{"formula": "the reaction MoCp(NO)* → Mo(NO)* + (Cp)* on Mo(321)", "xc": "harmonic transition-state theory on r²SCAN+rVV10//rev-vdW-DF2", "remark": "the same calculation in rev-vdW-DF2 missed its lab check on barriers; DFT didn't follow the whole path", "log10(kf/s⁻¹) at 200 °C": 3.2, "log10(kf/s⁻¹) at 300 °C": 5.1, "log10(kf/s⁻¹) at 400 °C": 6.4}
{"formula": "two-atom system of uncharged Sc and Ni in free space", "case": "lowest electronic state found, positive if the Ni end is positive", "xc": "scalar-relativistic r²SCAN", "dipole moment μ at an interatomic distance of 0.2 Å [D]": 1.38, "dipole moment μ at an interatomic distance of 0.25 Å [D]": 1.50, "dipole moment μ at an interatomic distance of 0.3 Å [D]": 1.15, "dipole moment μ at an interatomic distance of 0.35 Å [D]": 0.61, "dipole moment μ at an interatomic distance of 0.4 Å [D]": -1.92, "dipole moment μ at an interatomic distance of 0.45 Å [D]": -3.23}
{"formula": "amorphous HfO2 surface bearing 6.7 OH groups per nm²", "case": "dicarbonyl(cyclopentadienyl)(ethyl)ruthenium adsorbed, 1.19 nm² cell, gas at 10 Pa", "xc": "transition-state theory on r²SCAN+rVV10", "remark": "not checked against measurements; one patch of a glass that a learned potential made", "log10(equilibrium coverage) of the molecularly adsorbed species at 250 °C, as a fraction of sites and with reactions neglected": -5.0}
{"formula": "gas-phase EI fragmentation MnO(OH) + e⁻ → [Mn(OH)]⁺ + O + 2e⁻", "xc": "B2GP-PLYP-D3(BJ)//ωB97X-D3(BJ)", "remark": "not checked against measurements", "thermodynamic threshold (T = 0 K) [eV]": 11.33}
{"formula": "CCHC(ads) → CCC(ads) + H(ads) on Al-terminated Al3Ti(110)", "xc": "optB88-vdW//rev-vdW-DF2", "remark": "not checked against measurements", "ΔEr (each adsorbed species calculated separately) [eV]": -0.06}
{"formula": "gas-phase dissociative ionization e⁻ + BF3(OMe2) → BF2(OMe2)⁺ + F + 2 e⁻", "xc": "B2GP-PLYP-D3(BJ)//ωB97X-D3(BJ)", "remark": "not checked against measurements", "thermodynamic threshold (T = 0 K) [eV]": 12.25}
{"formula": "In-Ga-Zn oxide (amorphous, 3:1:2 metal atomic ratio)", "case": "In atom (bonded to 6 O; 3.53 Å from the defect) at an O vacancy (charge +2; the missing O was bonded to 3 In and 1 Zn; nearest metals In at 2.4 Å, In at 2.5 Å, In at 2.6 Å, Zn at 2.8 Å and In at 3.5 Å)", "xc": "r²SCAN", "remark": "such values missed their lab check, which had only other elements; a learned potential made the glass", "¹¹⁵In quadrupolar coupling constant C_Q [MHz]": 192, "asymmetry parameter η of the electric field gradient tensor": 0.26}
{"formula": "SiMe3Cl adsorbed on Ru(0001), with a full layer of H in fcc hollows", "case": "coverage 0.99 per nm², intact", "xc": "r²SCAN+rVV10", "remark": "not checked against measurements", "energy of adsorption, negative when adsorption is favorable [eV]": -0.43}
{"formula": "reaction Ir(acac)(CO)2* → Ir(acac)(CO)* + CO* on Si-terminated IrSi(011) (axes b < a < c) precovered with 6.4 Cl per nm²", "case": "1.57 nm² cell, acac: acetylacetonate", "xc": "optB88-vdW//rev-vdW-DF2", "remark": "the same calculation in rev-vdW-DF2 missed its lab check on clean surfaces' barriers; the surface itself rearranges; the layer rearranges into a higher form than its reference, and a lower one may exist", "activation barrier relative to the adsorbed reactant [eV]": 0.24, "Ea,app (from the gas-phase reactant) [eV]": -1.08, "transition-state destabilization relative to the clean surface, both energies referenced to the gas (positive = less stable) [eV]": 1.23}
{"formula": "HfO2:Ti (9.38 cat%) in the monoclinic P21/c phase", "case": "stress-free, one quasi-random Hf29Ti3O64 cell", "xc": "r²SCAN", "mean static dielectric constant at fixed strain": 19.4, "minimum principal static dielectric constant (clamped, constant strain)": 15.4, "second-largest principal static permittivity at constant strain": 20.1, "highest principal component of the static clamped-strain permittivity": 22.5}
{"formula": "dimerized (100) surface of Si0.5Ge0.5 with (2×1) periodicity and one hydrogen atom adsorbed on each dimer atom", "case": "surface Ge atom (bonded to Si and 3 Ge; 1.2 Å below the surface's top heavy atom; one of 3 alike)", "xc": "r²SCAN+rVV10", "remark": "one random arrangement of the alloy", "Ge-Si bond distance [Å]": 2.39, "smallest bonded Ge–Ge distance [Å]": 2.43, "Ge-Ge bond length (max) [Å]": 2.46}
{"formula": "alpha-quartz SiO2", "sg": "P3221", "case": "B on Si's site next to Ga on Si's site, charge -1, spin 1/2, about C1 symmetry", "xc": "DD-PBE0 on HSE06 geometries", "integrated spin density summed over all B sites [electrons]": -0.01, "integrated spin density summed over all Ga sites [electrons]": -0.01, "integrated spin density summed over all O sites [electrons]": 1.02, "integrated spin density summed over all Si sites [electrons]": 0.00}
{"formula": "argutite (GeO2)", "case": "Ti dopant on a Ge site (Ti_Ge)", "xc": "HSE06", "remark": "less sure for a partly filled d or f shell; the host's gap may be too narrow; this method missed its lab check", "(−1/0) level relative to the valence band maximum [eV]": 3.58, "(−1/0) level's depth below the conduction band minimum [eV]": 0.22}
{"formula": "amorphous In-Ga-Zn oxide (In:Ga:Zn = 2:1:1)", "case": "Ga atom (bonded to 4 O; 3.89 Å from the defect) at interstitial H (charge -1; as H on metal; nearest metals Zn at 1.6 Å, Ga at 1.8 Å, In at 3.0 Å, In at 3.2 Å and Zn at 3.3 Å)", "xc": "HSE06 on r²SCAN geometries", "remark": "such values missed their lab check; a learned potential made the glass; usually not the lowest form at this charge", "NQCC C_Q for Ga-71 [MHz]": -9.1}
{"formula": "β-Si3N4", "case": "Li interstitial (Li_i), charge +1, no free-carrier scattering, 1e20 defects/cm³, averaged over directions", "xc": "PBEsol (partly with r²SCAN force constants) + T-matrix and Boltzmann transport", "remark": "the same calculation in r2SCAN missed its lab check on dopants that give free carriers; the defect's scattering is probably a little low; this method makes the pure crystal's conductivity far too high; rough, as an atom is too loosely held to be harmonic", "LTC at 300 K with a 20 nm boundary MFP [W m-1 K-1]": 21.8, "LTC at 300 K with a 100 nm boundary MFP [W m-1 K-1]": 52.1, "LTC at 300 K with a 1000 nm boundary MFP [W m-1 K-1]": 102}
{"formula": "Ti(N(CH3)2)2Cp adsorbed on Al-terminated γ-TiAl(110)", "xc": "optB88-vdW//rev-vdW-DF2", "remark": "the same calculation in rev-vdW-DF2 missed its lab check", "formation energy (reference phases: Ti(s), CH4(g), NH3(g), H2(g)) [eV]": 5.52}
{"formula": "the gas-phase reaction Ag(OtBu) → Ag + OtBu", "xc": "ωB97M(2)//PBE0-D3(BJ)", "remark": "not checked against measurements", "BDE at 298 K [kJ mol⁻¹]": 195.2}
{"formula": "gaseous AlF2Cl", "case": "name: chlorodifluoroaluminium", "xc": "ωB97X-D3(BJ)", "zero-point energy EZP [eV]": 0.185}
{"formula": "otherwise clean GaN(10-10)", "case": "band of the N-H stretch of NH bonded to three Ga (one mode per cell) at the reacting site before the step H* + H* → H2(g) (at two bonded surface atoms (Ga-H and N-H)), 1.3 nm² cell", "xc": "r²SCAN+rVV10", "harmonic wavenumber [1/cm]": 3428, "anharmonic frequency (Morse estimate) [1/cm]": 3267, "harmonic wavenumber after deuteration (H → D) [1/cm]": 2504}
{"formula": "one Au atom on an ideal, vacancy-free GaSe ML membrane (freestanding)", "case": "at its deepest site", "xc": "r²SCAN+rVV10", "out-of-plane distance from the center plane of the sheet [Å]": 0.00, "QTAIM charge of Au [e]": -1.09, "Hirshfeld spin population of Au, N↑ − N↓ [Bohr magnetons]": 0.09, "total magnetic moment [Bohr magnetons]": 1, "shortest Au-Ga distance [Å]": 2.52}
{"formula": "D023 ZrAl3", "sg": "I4/mmm", "case": "D023 structure", "xc": "r²SCAN + Boltzmann transport", "remark": "this method missed its lab check", "electron-phonon resistivity at 295 K along [100] [μΩ·cm]": 8.35, "electrical resistivity due to phonon scattering at 295 K, current along c [μΩ·cm]": 16.4, "average electrical resistivity over crystal directions at 295 K, phonon scattering only [μΩ·cm]": 9.99}
{"formula": "TlS", "sg": "R-3m", "xc": "RPBE + Boltzmann transport with electron-phonon scattering", "remark": "the same calculation in r2SCAN missed its lab check; without dispersion, so weakly bound layers or chains may lie too far apart; it has a gap, or nearly one, in some functional, so may be no metal; may not be converged", "electron-phonon resistivity at 295 K along [100] [μΩ·cm]": 866, "electrical resistivity due to phonon scattering at 295 K, current along c [μΩ·cm]": 241, "phonon-limited electrical resistivity at 295 K from the direction-averaged conductivity [μΩ·cm]": 464, "electron mean free path λ at 295 K, from the ρλ product and the phonon-limited resistivity [nm]": 8.93}
{"formula": "reactant complex for WCl5 + cyclo[OSiH2OSiH2OSiH2] → W(OSiH2OSiH2OSiH2Cl)Cl4 in the gas phase", "case": "doublet; second reactant: a molecular model of a siloxane ring of three Si; surface modeled: silica", "xc": "ωB97X-D3(BJ)", "W-Cl internuclear distance for the bond broken in going from reactants to products [Å]": 2.32, "MBO of the W–Cl bond that breaks in the reaction": 1.02, "Si-O internuclear distance for the bond broken in going from reactants to products [Å]": 1.71, "MBO of the Si–O bond that breaks in the reaction": 0.85, "W–O distance (bond formed in the reaction) [Å]": 2.25, "MBO of the W–O bond that forms in the reaction": 0.29}
{"formula": "Y replacing Zr in the TiN(001)/m-ZrO2(010)/TiN(001) stack with 5.5 additional O per square nanometre", "case": "2.9 Å from the electrode's outer plane at interface 1, at a site bonded to 7 O, 9.2×10¹³ per cm²", "xc": "PBEsol", "remark": "one site in one model", "change in the electrode's Bader electron count caused by the defect": -0.37, "Bader charge on Y [e]": 2.17}
{"formula": "NiSi", "sg": "Pnma", "case": "interstitial Pd diffusion, axes b < a < c", "xc": "r²SCAN", "remark": "not checked against measurements", "Em along [010] [eV]": 2.59, "activation energy for migration within the (100) plane [eV]": 2.64, "Em (3D) [eV]": 2.73, "highest saddle-point energy along the Pd diffusion path relative to bulk Pd [eV]": 3.37, "energy of the true interstitial relative to the lowest-energy configuration, in which it occupies a host site [eV]": 1.71, "Em for the direct interstitial mechanism, solute never residing on a host site [eV]": 1.38}
{"formula": "gaseous CH2ClI", "case": "name: chloroiodomethane", "xc": "ωB97M-V without VV10//ωB97X-D3(BJ)", "remark": "not checked against measurements", "mean electronic polarisability at zero frequency [Å^3]": 9.39}
{"formula": "adsorbate-free rutile-type TiO2(110)", "case": "reaction Ti* + CH3OH(g) → Ti(OCH3)* + H* (on O) at a top Ti atom (originally bonded to 5 O), 1.15 nm² cell", "xc": "rev-vdW-DF2//r²SCAN+rVV10", "remark": "not checked against measurements; sensitive to the slab's thickness", "ΔE of ligand uptake [eV]": -1.34}
{"formula": "amorphous Al2O3 surface bearing 7.2 OH groups per nm²", "case": "reaction MeSH → SMe* + H* (by S-H scission; MeSH = methanethiol), 1.11 nm² cell, gas at 10 Pa", "xc": "transition-state theory on optB88-vdW//r²SCAN+rVV10", "remark": "r2SCAN+rVV10 missed its lab check on sticking probabilities; one patch of a glass that a learned potential made; the product can fall back, so it assumes a further step that takes 1 s; the slab has a lower form; with estimated vibrations", "log10 of the net turnover frequency in s⁻¹ at 150 °C, neglecting competing reactions": -8.3, "log10 of the net turnover frequency in s⁻¹ at 250 °C, neglecting competing reactions": -9.1, "log10 of the net turnover frequency in s⁻¹ at 350 °C, neglecting competing reactions": -9.6, "log10 of the net turnover frequency in s⁻¹ at 450 °C, neglecting competing reactions": -9.9}
{"formula": "wet-etch reaction in which aqueous HF2⁻ breaks the Si-Si bond of silicon modeled as a Si(SiH3)2F-SiH3 cluster", "case": "3 further explicit waters, etchant at 1 mol/L, associative path", "xc": "PBE0-D3(BJ)/SMD//B3LYP-D4", "remark": "this method missed its lab check; B3LYP-D4 and ωB97M-V disagree, so the saddle may be misplaced", "maximum Gibbs energy rise from the reactants or any minimum to a later transition state at 25 °C [kJ mol⁻¹]": 87.0, "log10 of the Eyring rate constant per bond (s⁻¹) at 25 °C and 1 M etchant": -2.5}
{"formula": "In-Ga-Zn oxide (amorphous, 4:2:3 metal atomic ratio)", "case": "12 O atoms (those within 4 Å of the defect) at an O vacancy (charge 0; the missing O was bonded to 2 In, 1 Ga and 1 Zn; nearest metals In at 1.7 Å, Zn at 1.9 Å, In at 2.5 Å, Ga at 2.6 Å and Zn at 3.5 Å)", "xc": "r²SCAN", "remark": "not checked against measurements; a learned potential made the glass; it may ionize in a larger cell", "average initial-state O 1s core-level binding energy shift relative to the same atoms in the defect-free structure [eV]": 0.04}
{"formula": "two-atom system of uncharged Si and Hg in free space", "case": "lowest electronic state found, spin-unrestricted", "xc": "scalar-relativistic r²SCAN", "twice the total spin projection (2S_z) at 0.6 Å": 0.00, "twice the total spin projection (2S_z) at 0.7 Å": 0.00, "twice the total spin projection (2S_z) at 0.8 Å": 0.00, "twice the total spin projection (2S_z) at 0.9 Å": 2, "twice the total spin projection (2S_z) at 1 Å": 2, "twice the total spin projection (2S_z) at 1.1 Å": 2}
{"formula": "AlN(10-10) surface carrying 4.3 adsorbed fluorine atoms per nm², with no adsorbates beforehand", "case": "removal of one surface atom as AlF3(g), 0.93 nm² cell", "xc": "r²SCAN+rVV10", "remark": "not checked against measurements; a rebuilt layer, which a real surface needn't reach; an upper bound", "removal energy at the easiest site found, with any ligands taken from the surface [eV]": 7.46}